Relaxed structures from a DFT study of one Ga atom on free-standing monolayer InSe with one Se vacancy in the upper face

They can include metastable forms and reference structures, such as a clean host or a free molecule. Learned potentials proposed many of the starting structures, and made any amorphous part.

A slab (GaIn32Se31, net moment 1 μB), relaxed in r2SCAN+rVV10:
64
Lattice="16.0297 0 0 -8.0149 13.8821 0 0 0 19" pbc="T T F"
Se -2.006 3.503 6.704
Se -5.953 10.343 6.707
Se 5.948 10.328 6.692
Se 3.933 13.82 6.69
Se 1.962 3.447 6.799
Se 5.972 3.414 6.84
Se 10.016 3.428 6.823
Se -3.99 6.918 6.753
Se 3.975 6.877 6.781
Se 8.006 6.91 6.822
Se 2.015 10.384 6.85
Se -4.019 13.807 6.801
Se -0.043 13.834 6.78
Se -0.001 6.882 6.863
Se -2.025 10.388 6.865
In 12.038 4.629 8.048
In 10.056 8.059 8.049
In 5.997 1.088 8.099
In 9.984 1.079 8.051
In -0.047 4.553 8.13
In 3.97 4.599 8.099
In 7.999 4.585 8.073
In -2.015 8.056 8.098
In 2.009 8.06 8.097
In 5.957 8.056 8.053
In -4.063 11.515 8.133
In 0 11.541 8.098
In 4.057 11.566 8.07
Se 7.914 13.793 8.052
In 2.222 1.25 8.204
In 13.563 1.379 8.22
In 8.005 11.013 8.213
Ga 7.995 13.832 10.617
In 10.031 1.102 10.848
In 8.008 4.59 10.847
In 12.033 4.633 10.844
In 6 8.085 10.849
In 10.059 8.051 10.846
In 6.034 1.099 10.894
In -0.012 4.568 10.939
In 3.998 4.621 10.894
In -2.005 8.06 10.88
In 2.034 8.077 10.875
In -4.031 11.533 10.942
In 0.028 11.553 10.876
In 4.1 11.588 10.88
In 2.257 1.262 11.025
In 13.867 1.337 11.012
In 8.125 11.281 11.005
Se 6.008 3.434 12.132
Se 10.028 3.437 12.088
Se 0.021 6.928 12.137
Se 8.021 6.915 12.09
Se -1.971 10.381 12.138
Se 2.059 10.407 12.108
Se 4.024 6.921 12.169
Se 12.03 6.91 12.164
Se 5.991 10.328 12.242
Se 0.022 13.854 12.17
Se 3.95 13.854 12.243
Se 2.024 3.532 12.3
Se -2.058 3.601 12.309
Se -5.894 10.248 12.31
Se -3.907 13.815 12.303

A slab (GaIn32Se31, net moment 1 μB), relaxed in r2SCAN+rVV10:
64
Lattice="16.0297 0 0 -8.0149 13.8821 0 0 0 19" pbc="T T F"
Se -5.974 10.375 6.744
Se 5.978 10.372 6.745
Se 8.011 -0.001 6.821
Se -1.982 3.478 6.805
Se 1.98 3.469 6.825
Se 5.998 3.453 6.827
Se 10.029 3.455 6.824
Se -3.985 6.924 6.795
Se 3.988 6.917 6.8
Se 8.016 6.925 6.81
Se -2.009 10.417 6.847
Se 2.013 10.417 6.845
Se -4.011 13.867 6.829
Se 4.002 13.87 6.813
Se 0.003 6.935 6.851
Se 7.998 13.806 7.023
In 6.006 1.141 8.105
In 10.021 1.14 8.099
In 2.03 1.167 8.122
In 13.966 1.188 8.134
In -0.006 4.622 8.13
In 3.994 4.617 8.091
In 8.015 4.613 8.082
In 12.039 4.621 8.082
In -2.011 8.096 8.104
In 2.015 8.096 8.104
In 5.994 8.085 8.06
In 10.038 8.087 8.057
In 8.016 11.355 8.13
In -4.042 11.551 8.104
In 0.003 11.573 8.106
In 4.045 11.56 8.097
In 5.997 8.07 10.847
In 10.042 8.064 10.844
In 6.021 1.152 10.893
In 10.018 1.153 10.886
In 2.133 1.352 10.925
In 13.918 1.373 10.936
In 8.015 4.612 10.864
In -0.002 4.667 10.927
In 4.024 4.666 10.878
In 12.009 4.67 10.868
In -2.015 8.12 10.889
In 2.025 8.123 10.887
In 8.043 11.322 10.925
In -4.05 11.575 10.9
In 0.008 11.586 10.887
In 4.068 11.587 10.892
Ga 8.002 13.81 11.472
Se 10.024 3.475 12.144
Se 8.019 6.93 12.114
Se -2.009 10.441 12.148
Se 2.03 10.446 12.144
Se 4.019 0.009 12.201
Se 8.02 0.008 12.181
Se 12.018 0.018 12.194
Se 6.009 3.473 12.152
Se 2.033 3.596 12.249
Se -4.003 6.949 12.17
Se 4.011 6.95 12.173
Se 0.007 6.997 12.165
Se -5.944 10.294 12.224
Se 5.971 10.313 12.211
Se -2.04 3.619 12.256
